First-principles data

| Formula | Space group | Case | Method | Remark | Result |
|---|---|---|---|---|---|
| TiAl3N4 | I4/mmm | (100) surface, 6.2 Å film | HSE03 | - | average DOS within approximately ±0.2 eV of the Fermi level 0.266 states/eV per atom |
| Ba2SiSSe3 | P21/m, monoclinic | - | SevenNet-l3i5 (machine-learned potential) | - | E_form -1.51 eV/atom |
| Cu2Ge | P4/nmm | (001) surface, 11.9 Å film | r²SCAN+SOC | - | surface formation energy 0.93 J m⁻² |
| MgSc2B6 | P6/mmm, hexagonal | (10-10) facet, film thickness 4.7 Å | HSE06 hybrid DFT | doubtful: it includes the strain energy of another functional's geometry | surface formation energy 3.29 J m⁻² |
| HfTi5N6 | P4/mmm, tetragonal | neutral hafnium antisite on the titanium site (Hf_Ti) (site 2 of 3), periodic cell with 48 atoms | r²SCAN+SOC | - | average DOS within approximately ±0.4 eV of the Fermi level 0.401 states/eV per atom |
| K2CdSnS4 | I-4, tetragonal | (100) facet, film thickness 7.2 Å | HISS | - | E_vac − E_CBM 3.32 eV |
| W4Se3Te5 | P3m1, trigonal | iodine substitutional on tellurium (I_Te) (site 3 of 5), sublattice concentration 1/15 | rVV10 | - | computed largest gap near EF 0.290 eV; computed energy of the lowest unoccupied state relative to the highest occupied state 0.000 eV |
| SrCu2SiS4 | I-42m | - | N12 | doubtful: it includes the strain energy of another functional's geometry | E_form -0.83 eV/atom |
| Zr4GaGeC2 | P-6m2, hexagonal | neutral native zirconium interstitial (Zr_i), periodic cell with 32 atoms | BEEF-vdW | - | average DOS within approximately ±0.4 eV of the Fermi level 0.407 states/eV per atom |
| Ti3Ir2Pt | - | (101) thin film, ~11 Å thick ({301} of the parent tetragonal lattice), outermost Ir replaced by Rh | HSE06 hybrid DFT | - | average DOS within approximately ±0.2 eV of the Fermi level 0.472 states/eV per atom |
| Li2CdSiTe3Se | Cm | - | DFT (PBEsol) | doubtful | directional harmonic mean hole mass ⟨1/mh*⟩⁻¹ 0.770 m₀ |
| blue gold (AuIn2) | - | ruthenium substitutional on indium (Ru_In), 6.25% Ru doping | MGGAC | - | average DOS within approximately ±0.4 eV of the Fermi level 0.428 states/eV per atom |
| FePt4 | R-3m, rhombohedral | (10-11) facet, film thickness 4.7 Å | DFT (PBEsol) | - | work function Φ 5.58 eV |
| K2NaZnF6 | Fm-3m, cubic | (110) facet, film thickness 8.8 Å | BEEF-vdW | - | average DOS within approximately ±0.2 eV of the Fermi level 0.796 states/eV per atom |
| Ba3IrO7 | P4/mbm, tetragonal | (100) facet, film thickness 3.9 Å | r2SCAN meta-GGA | - | average DOS within approximately ±0.2 eV of the Fermi level 0.374 states/eV per atom; spin polarisation near the Fermi level 95.89 % |
| Zr6RuIn | R-3, rhombohedral | (10-10) facet, film thickness 7.0 Å | MACE-MPA-0 (machine-learned potential) | - | surface formation energy 1.41 J m⁻² |